Computed values

When a (0001)-oriented surface of rhombohedral MgMn2F6 (magnesium manganese fluoride) (R-3) (15.2 Å film) is calculated with PBEsol (remark: doubtful: the cell's symmetry or starting geometry may have kept it from a lower structure), the ionization energy is 6.26 eV.
We ran HISS on a (001)-oriented surface of monoclinic BaTiS4 (barium titanium sulfide) (C2/c) (8.3 Å film) and found that its ionization energy is 6.07 eV.
When a (100)-oriented surface of orthorhombic SnGeO4 (Pmmm) (7.6 Å film) is calculated with mTASK, the ionization energy is 6.66 eV.
We ran r2SCAN+D3(BJ) on an atomically thin sheet of trigonal InSiTe3 (P-31m) (1 layer) and found that its ionization energy is 5.48 eV.
When a (010)-oriented surface of orthorhombic RbH2OF (Pnma) (8.3 Å film) is calculated with HSE06, the ionization energy is 7.74 eV.
We ran HSE06 on a (11-20)-oriented surface of rhombohedral RbAu3Si (rubidium gold silicide) (R3m) (6.8 Å film) and found that its ionization energy is 3.67 eV.
We ran HSE06 on a (11-20)-oriented surface of rhombohedral K5AuP2 (potassium gold phosphide) (R-3m) (5.6 Å film) and found that its ionization energy is 1.66 eV.
When a (110)-oriented surface of monoclinic TlInF3 (thallium indium fluoride) (C2/m) (16.7 Å film) is calculated with HSE06, the ionization energy is 6.28 eV.
We ran r²SCAN on a (11-20)-oriented surface of rhombohedral calcium nitride bromide (Ca2NBr) (R-3m) (3.7 Å film) and found that its ionization energy is 2.99 eV.
When a (11-20)-oriented surface of hexagonal Li6AsSb (P-6m2) (11.2 Å film) is calculated with r²SCAN, the ionization energy is 4.33 eV.
When an atomically thin sheet of rhombohedral scandium iodide (ScI3) (R-3) (2 layers) is calculated with rVV10, the ionization energy is 6.21 eV.
We ran LDA on a (100)-oriented surface of tetragonal CdZnS2 (cadmium zinc sulfide) (P-4m2) (9.8 Å film) and found that its ionization energy is 5.96 eV.
We ran PBEsol on a (11-20)-oriented surface of trigonal CdZn2Se3 (cadmium zinc selenide) (P3m1) (8.2 Å film) and found that its ionization energy is 5.71 eV.
When a (010)-oriented surface of monoclinic ScPb2BiO6 (scandium lead bismuth oxide) (P2_1/c) (8.8 Å film) is calculated with N12, the ionization energy is 5.73 eV.
When an atomically thin sheet of VPt3S2Se6 is calculated with r²SCAN, the ionization energy is 5.50 eV.
We ran PBEsol on the (010) surface of Fr2Tl3I5 (C2/m) (5.1 Å film) and found that its ionization energy is 5.04 eV.